We ran HSE06 hybrid DFT on the Mg-Ta pair (Mg_{Zr}–Ta_{Zr}) in baddeleyite (zirconium oxide) (charge -2, spin 1/2, about C1 symmetry, nucleus: Zr with 7 O at 1.98 to 2.37 Å, 3.87 Å from the atom with the most spin) (remark: hardly checked against measurements for such a metal; the isotropic part is numerically unsure by about 3 MHz; the isotropic part lacks core polarization) and found that its A(⁹¹Zr) principal value (smallest in magnitude) is 3.06 MHz, its zirconium-91 principal hyperfine coupling (intermediate in magnitude) is 4.64 MHz and its zirconium-91 principal hyperfine coupling (largest in magnitude) is 7.24 MHz.
We ran transition-state theory on r2SCAN+rVV10 on the reaction Ge-Ge + CH3OH → Ge-OCH3 + H-Ge of one molecule with one Ge-Ge bond in amorphous-phase GeSe (d(Ge–Ge) = 2.6 Å for a single typical bond, attacked Ge: 3 Se, 1 Ge, leaving Ge: 2 Se, 1 Ge, at 94/103° to the bond) (remark: not checked against measurements; a learned potential made the glass; the attacked bond doesn't fully break; no tunnelling or back reaction) and found that its log₁₀ A (pre-exponential factor A in s⁻¹, with zero-point correction, 900 °C) is 12.7.
When the loss of one H atom from adsorbed CHCCHCHO to the Rh(100) surface, leaving CHCCHCO* and H* is calculated with harmonic transition-state theory on rev-vdW-DF2 (remark: this method missed its lab check on barriers), the base-10 logarithm of the forward reaction rate constant in s⁻¹ at 200 °C is 8.1, the base-10 logarithm of the forward reaction rate constant in s⁻¹ at 300 °C is 9.1, the base-10 logarithm of the forward reaction rate constant in s⁻¹ at 400 °C is 9.9 and the log10 of the reverse rate constant in s⁻¹ at 300 °C, per site at unit coverages is 7.1.
When gaseous RhCp(NMe3) (name: (cyclopentadienyl)(trimethylamine)rhodium) is calculated with binary-encounter-Bethe (BEB) theory on G0W0 levels//ωB97X-D3(BJ) (remark: not checked against measurements), the total EI cross section (8 eV) is 1.17 Å², the total EI cross section (10 eV) is 3.16 Å², the total EI cross section (12 eV) is 5.24 Å², the total EI cross section (15 eV) is 9.03 Å², the total EI cross section (20 eV) is 15.9 Å² and the total EI cross section (30 eV) is 25.5 Å².
When an N dangling bond (backed by two Si) near the interface of Si3N4 on the polar faces of GaN (2.7 Å into the amorphous Si3N4 from interface 1, the Ga face, (0001), of GaN against Si3N4, total charge 0, reaction: N-H + H′2 → N-H′ + HH′) is calculated with RPBE (remark: one path at one site in one model; only one step of a longer route, starting from an intermediate; not checked against measurements), the forward barrier height is 1.23 eV and the energy of the final state relative to the initial state is 0.00 eV.
We ran r2SCAN molecular dynamics on the recoil ejection of HfF5 from the surface of amorphous HfO₂ slab, bare before O was replaced by 2 F at 7.5 per nm² (recoil of 16.5 eV along the outward normal given to the entire HfF₅ group with the ligands it shares with neighbours, 2 Hf–F and 4 F–Hf surface bonds, Hf 1.82 Å beneath the top atom, cell area 1.19 nm², 0 K, one trajectory) (remark: may be off, as the trajectory didn't conserve energy well; a learned potential made the glass) and found that its force on the HfF₅ group directed back towards the surface at 15.78 fs is 6.23 eV/Å, its force on the HfF₅ group directed back towards the surface at 31.91 fs is 5.70 eV/Å, its force on the HfF₅ group directed back towards the surface at 50.57 fs is 3.42 eV/Å, its force on the HfF₅ group directed back towards the surface at 73.06 fs is 2.47 eV/Å, its force on the HfF₅ group directed back towards the surface at 95.57 fs is 1.80 eV/Å and its force on the HfF₅ group directed back towards the surface at 118.37 fs is 1.08 eV/Å.
When the Cl interstitial (Clᵢ) in niobium(IV) carbide (space group No. 225) (alternative low-energy site, Cl kicks out a host C atom and occupies its site, coordinated by 6 Nb and 7 C, 0.12 Å from the nearest ideal C position, with host C displaced off-lattice) is calculated with r2SCAN meta-GGA, the lowest of the three local vibrational mode energies of Cl (host atoms fixed) is 35 meV, the Cl vibrational energy ħω (middle of three modes, frozen host lattice) is 38 meV and the vibrational quantum hν of Cl in a rigid host (stiffest of three modes) is 42 meV.
When Ce-substituted perovskite SrHfO₃ (1 Ce on Hf sites per 8 formula units) (unstressed P1̄ structure, pseudo-cubic axes ordered a ≤ b ≤ c) is calculated with DFT (PBEsol) (remark: the same calculation in r2SCAN+rVV10 missed its lab check), the soft phonon frequency for polarization along a is 116 1/cm, the frequency of the b-polarised soft phonon is 208 1/cm, the soft phonon frequency for polarization along c is 135 1/cm, the soft-mode dielectric strength normalised to the sum over all polar phonons (E ∥ a) is 0.10, the relative contribution of the soft mode to the lattice dielectric constant along b is 0.12 and the relative contribution of the soft mode to the lattice dielectric constant along c is 0.14.